compound; symmetry; method; result
rhombohedral Sc₄Cu₂AuZn; R3̄m; r2SCAN; "mean Bader atomic volume of scandium 11.6 Å3; mean Bader atomic volume of copper 22.2 Å3; mean Bader atomic volume of gold 29.9 Å3; mean Bader atomic volume of zinc 23.2 Å3"
RbMgInBr4; P21/m; r2SCAN+rVV10; "mean Bader atomic volume of rubidium 29.8 Å3; mean Bader atomic volume of magnesium 6.2 Å3; mean Bader atomic volume of indium 31.7 Å3; mean Bader atomic volume of bromine 42.6 Å3"
trigonal PbGaNpCl₆; P3̄1c; r2SCAN+U; "mean Bader atomic volume of lead 24.7 Å3; mean Bader atomic volume of gallium 25.8 Å3; mean Bader atomic volume of neptunium 21.3 Å3; mean Bader atomic volume of chlorine 35.6 Å3"
monoclinic Na₂TcF₇; C2/c; r2SCAN; "mean Bader atomic volume of sodium 8.7 Å3; mean Bader atomic volume of technetium 8.9 Å3; mean Bader atomic volume of fluorine 14.1 Å3"
monoclinic FeCo₅; C2/m; r2SCAN; "mean Bader atomic volume of iron 10.6 Å3; mean Bader atomic volume of cobalt 11.2 Å3"
rhombohedral Ca₂PbUS₆; R3; r2SCAN+rVV10; "mean Bader atomic volume of calcium 13.8 Å3; mean Bader atomic volume of lead 24.4 Å3; mean Bader atomic volume of uranium 17.5 Å3; mean Bader atomic volume of sulfur 31.9 Å3"
ilmenite-type MnGeO3; R-3; r2SCAN+U; "mean Bader atomic volume of manganese 10.0 Å3; mean Bader atomic volume of germanium 6.2 Å3; mean Bader atomic volume of oxygen 12.0 Å3"
triclinic AlPNCl₅; P1̄; r2SCAN+rVV10; "mean Bader atomic volume of aluminum 4.2 Å3; mean Bader atomic volume of phosphorus 5.3 Å3; mean Bader atomic volume of nitrogen 19.6 Å3; mean Bader atomic volume of chlorine 34.2 Å3"
rhombohedral Y₂O₃; R3̄c; r2SCAN; "mean Bader atomic volume of yttrium 12.8 Å3; mean Bader atomic volume of oxygen 15.7 Å3"
orthorhombic Rh₅Si₃; Pbam; r2SCAN; "mean Bader atomic volume of rhodium 15.5 Å3; mean Bader atomic volume of silicon 9.4 Å3"
tetragonal PdPt₇Bi₂P₂; I4/mmm; r2SCAN; "mean Bader atomic volume of palladium 14.1 Å3; mean Bader atomic volume of platinum 19.3 Å3; mean Bader atomic volume of bismuth 23.6 Å3; mean Bader atomic volume of phosphorus 14.6 Å3"
orthorhombic ScZr₂Fe₄Ge₄; Immm; r2SCAN; "mean Bader atomic volume of scandium 11.6 Å3; mean Bader atomic volume of zirconium 14.3 Å3; mean Bader atomic volume of iron 13.5 Å3; mean Bader atomic volume of germanium 19.8 Å3"
orthorhombic SiSe₂; Cmc2₁; r2SCAN+rVV10; "mean Bader atomic volume of silicon 8.6 Å3; mean Bader atomic volume of selenium 33.9 Å3"
orthorhombic SrPtCd; Pnma; r2SCAN; "mean Bader atomic volume of strontium 19.0 Å3; mean Bader atomic volume of platinum 31.3 Å3; mean Bader atomic volume of cadmium 22.5 Å3"
InSe; Pnnm; r2SCAN+rVV10; "mean Bader atomic volume of indium 22.3 Å3; mean Bader atomic volume of selenium 30.2 Å3"
tetragonal Ti₂PtCu₂AuZn₂; P4̄m2; r2SCAN; "mean Bader atomic volume of titanium 9.8 Å3; mean Bader atomic volume of platinum 21.9 Å3; mean Bader atomic volume of copper 13.9 Å3; mean Bader atomic volume of gold 21.8 Å3; mean Bader atomic volume of zinc 12.2 Å3"